DFT results

Compound & Space group & Functional & Result \\
\hline
YMnIrGe2 & I-4m2 & r²SCAN & N(E$_F$) including spin-orbit coupling 0.34 per eV per atom \\
O11 Ru4 Sr4 & P1, No. 1 & HSE06 & calculated bandgap 0.15 eV \\